formula  case  method  remark  result
a-Si3N4 with an areal density of 4.3 per nm² for NH2 and 4.3 per nm² for NH  reaction N-H* + MoO2Cl2 → N-MoO2Cl* + HCl at a full inhibitor layer of acetylacetone (enol) (bound by Hacac + NH2* → C5H7O2* + NH3; 3.4 per nm²), less one molecule per cell,, simulation cell cross-section 1.16 nm²  optB88-vdW//r²SCAN+rVV10  not checked against measurements; its edge-sharing tetrahedra may be unusually reactive; one patch of a glass that a learned potential made; the slab has a lower form  transition-state energy (relative to the separated reactants) 0.12 eV; activation barrier (from the adsorbed state) 1.18 eV; reaction energy (from the separated reactants to the adsorbed products) -0.05 eV; reaction energy (from the separated reactants to the separated products) 0.38 eV
clean TiN(100)  reaction Ru(PhEt)(Et-chd) → Ru(PhEt)* + Et-chd* (Ru(PhEt)(Et-chd) = (1-ethyl-1,4-cyclohexadiene)(ethylbenzene)ruthenium) at a full inhibitor layer of butanethiol (bound by BuSH → C4H9S* + ½ H2; 5.6 per nm²), simulation cell cross-section 1.78 nm²  optB88-vdW//r²SCAN+rVV10  not checked against measurements; from a constrained structure, not a true saddle; its electronic state is in doubt; the inhibitors move aside, over an unknown barrier; the reference layer relaxed to a lower form  transition-state energy (relative to the separated reactants) 7.88 eV; activation barrier (from the adsorbed state) 8.60 eV; shift of the transition-state energy by the inhibitor (inhibited less uninhibited surface, each at its best site) 7.90 eV
porous organosilicate glass (SiCOH) with two methyl groups to three Si (modelled as Si27C18O45H54)  reaction Si-O + H2O → Si-OH + H-O of one molecule with one Si-O bond, at one 1.63 Å bond picked as typical, with the attacked Si bonded to 3 O and 1 C, and the leaving O to 2 Si at an angle of 134° to the bond  r²SCAN+rVV10  barely checked against measurements; the glass is a bond-switching model; probably about 0.2 eV too low, to judge by coupled cluster on molecules  transition-state energy (relative to the free gas and the empty glass) 1.28 eV; activation barrier (from the molecule's lowest state beside the bond) 1.67 eV
amorphous SiO2 with one OH group to six Si (modelled as Si36O75H6)  reaction Si-OH + H2O → Si-OH + H2O of one molecule with one Si-OH bond, at one 1.61 Å bond picked for a low transition state, with the attacked Si bonded to 4 O, and the leaving O to 1 H and 1 Si at an angle of 120° to the bond  r²SCAN on r²SCAN+rVV10 geometries  barely checked against measurements; the glass is a bond-switching model; probably about 0.2 eV too low, to judge by coupled cluster on molecules  transition-state energy (relative to the free gas and the empty glass) 0.81 eV; activation barrier (from the molecule's lowest state beside the bond) 1.47 eV
bare Cu(111) surface  reaction Hf(OiPr)4 → Hf(OiPr)3* + OiPr* (Hf(OiPr)4 = tetraisopropoxohafnium) at a full inhibitor layer of butanethiol (bound by BuSH → C4H9S* + ½ H2; 6.1 per nm²), simulation cell cross-section 1.48 nm²  optB88-vdW//r²SCAN+rVV10  not checked against measurements; a structure isn't fully relaxed; a surface atom is drawn up, over an unknown barrier; from a constrained structure, not a true saddle; its electronic state is in doubt  transition-state energy (relative to the separated reactants) 3.05 eV; activation barrier (from the adsorbed state) 4.08 eV; shift of the transition-state energy by the inhibitor (inhibited less uninhibited surface, each at its best site) 4.16 eV
hydroxylated (-111) surface of monoclinic ZrO2, with 4.5 bridging OH groups per nm²  reaction [C4H9O]* + Ru(tmm)(CO)3 → [C4H9O]Ru(tmm)(CO)2* + CO (Ru(tmm)(CO)3 = tricarbonyl(trimethylenemethane)ruthenium) at a full inhibitor layer of butanal (bound by butanal + H* → C4H9O*; 3.0 per nm²), simulation cell cross-section 1.33 nm²  r²SCAN+rVV10  not checked against measurements; an unconfirmed saddle  transition-state energy (relative to the separated reactants) 1.50 eV; activation barrier (from the adsorbed state) 2.09 eV
bare Ru(0001) surface  reaction CoCp(CO)2 → C7H4CoO2* + H* (by C-H scission; CoCp(CO)2 = dicarbonyl(cyclopentadienyl)cobalt) at a full inhibitor layer of bis(dimethylamino)dimethylsilane (bound by SiMe2(NMe2)2 → SiC6H17N2* + ½ H2; 1.9 per nm²), simulation cell cross-section 1.57 nm²  rev-vdW-DF2//r²SCAN+rVV10  not checked against measurements; an unconfirmed saddle; the inhibitors move aside, over an unknown barrier  transition-state energy (relative to the separated reactants) 0.86 eV; activation barrier (from the adsorbed state) 1.31 eV; shift of the transition-state energy by the inhibitor (inhibited less uninhibited surface, each at its best site) 3.58 eV
amorphous HfO2 with 6.7 OH per nm²  reaction Hf(NMe2)4 → HfC8H24N4(H)* (in which the surface's O-H bond parts, with what it took from the surface in brackets; Hf(NMe2)4 = tetrakis(dimethylamido)hafnium) at a full inhibitor layer of pyrrole (bound by pyrrole + OH* → C4H4N* + H2O; 3.3 per nm²), 1.19 nm² cell  optB88-vdW//r²SCAN+rVV10  not checked against measurements; from a constrained structure, not a true saddle; one patch of a glass that a learned potential made; the top may be a constrained point on the way into the layer  transition-state energy (relative to the separated reactants) -0.91 eV; shift of the transition-state energy by the inhibitor (inhibited less uninhibited surface, each at its best site) 1.37 eV
bare W(110) surface  reaction MoOCl4 → MoOCl3* + Cl* at a full inhibitor layer of butanal (bound by butanal → C4H7O* + ½ H2; 4.0 per nm²), less one molecule per cell,, simulation cell cross-section 1.48 nm²  rev-vdW-DF2//r²SCAN+rVV10  not checked against measurements; from a constrained structure, not a true saddle; the inhibitors move aside, over an unknown barrier  transition-state energy (relative to the separated reactants) -2.97 eV; activation barrier (from the adsorbed state) 0.26 eV
amorphous SiO2 with a methylated surface, used as a model of SiOCH, having 2.8 Si-CH3 and 1.4 OH per square nanometer  reaction [C4H11O3Si]* + Ru(tmm)(CO)3 → [C4H11O3Si]Ru(tmm)(CO)2* + CO (Ru(tmm)(CO)3 = tricarbonyl(trimethylenemethane)ruthenium) at a full inhibitor layer of butyltrihydroxysilane (bound by Si(nBu)(OH)3 → SiC4H11O3* + H*; 2.8 per nm²), less one molecule per cell,, simulation cell cross-section 1.45 nm²  optB88-vdW//r²SCAN+rVV10  not checked against measurements; an unconfirmed saddle; one patch of a glass that a learned potential made; the slab may have a lower form  transition-state energy (relative to the separated reactants) 0.98 eV; activation barrier (from the adsorbed state) 1.98 eV
amorphous Al2O3 surface bearing 7.2 OH groups per nm²  reaction O-H* + MoO2Cl2 → O-MoO2Cl* + HCl at a full inhibitor layer of butanoic acid (bound by nPrCOOH + OH* → C4H7O2* + H2O; 4.5 per nm²), simulation cell cross-section 1.11 nm²  r²SCAN+rVV10  not checked against measurements; from a constrained structure, not a true saddle; one patch of a glass that a learned potential made; the constraint may raise the top; the slab has a lower form; the true top may be higher  transition-state energy (relative to the separated reactants) 1.69 eV; activation barrier (from the adsorbed state) 2.16 eV
amorphous Ta2O5 with 4.7 OH per nm²  reaction [C4H9S]* + Ru(tmm)(CO)3 → [C4H9S]Ru(tmm)(CO)2* + CO (Ru(tmm)(CO)3 = tricarbonyl(trimethylenemethane)ruthenium) at a full inhibitor layer of butanethiol (bound by BuSH + OH* → C4H9S* + H2O; 3.1 per nm²), 1.27 nm² cell  r²SCAN+rVV10  not checked against measurements; an unconfirmed saddle; one patch of a glass that a learned potential made; the slab has a lower form  transition-state energy (relative to the separated reactants) 1.23 eV; activation barrier (from the adsorbed state) 1.93 eV
amorphous TiO2 with 4.1 OH per nm²  reaction MoCl5 → MoCl4* + Cl* at a full inhibitor layer of 3-hexyne (bound by hexyne + H* → C6H11*; 2.7 per nm²), 1.46 nm² cell  rev-vdW-DF2//r²SCAN+rVV10  not checked against measurements; from a constrained structure, not a true saddle; one patch of a glass that a learned potential made  transition-state energy (relative to the separated reactants) 0.17 eV; activation barrier (from the adsorbed state) 0.83 eV; shift of the transition-state energy by the inhibitor (inhibited less uninhibited surface, each at its best site) 1.28 eV
bare Mo(110) surface  reaction HfCl4 → HfCl3* + Cl* at a full inhibitor layer of (dimethylamino)trimethylsilane (bound by SiMe3(NMe2) → SiC5H14N* + ½ H2; 2.0 per nm²), less one molecule per cell,, simulation cell cross-section 1.54 nm²  optB88-vdW//r²SCAN+rVV10  not checked against measurements  transition-state energy (relative to the separated reactants) -2.99 eV; activation barrier (from the adsorbed state) 0.13 eV; shift of the transition-state energy by the inhibitor (inhibited less uninhibited surface, each at its best site) -0.23 eV; reaction energy (from the separated reactants to the adsorbed products) -3.05 eV
bare C54 TiSi2(001) surface  reaction Ru(tmm)(CO)3 → Ru(tmm)(CO)2* + CO* (Ru(tmm)(CO)3 = tricarbonyl(trimethylenemethane)ruthenium) at a full inhibitor layer of acetic acid (bound by AcOH → C2H3O2* + H*; 3.2 per nm²), less one molecule per cell,, simulation cell cross-section 1.57 nm²  r²SCAN+rVV10  not checked against measurements; a spectator ligand has slipped on or left its metal; from a constrained structure, not a true saddle; the slab has a lower form  transition-state energy (relative to the separated reactants) -0.11 eV; activation barrier (from the adsorbed state) 0.62 eV; shift of the transition-state energy by the inhibitor (inhibited less uninhibited surface, each at its best site) 2.28 eV
dimerized Si(100)-(2×1) surface saturated with one H atom per dimer atom  reaction Si-H* + Si2H6 → Si-SiH3* + SiH4, simulation cell cross-section 1.18 nm²  ωB97M-V//r²SCAN+rVV10 with a CCSD(T) cluster correction  r2SCAN+rVV10 missed its lab check on barriers  transition-state energy (relative to the separated reactants) 2.19 eV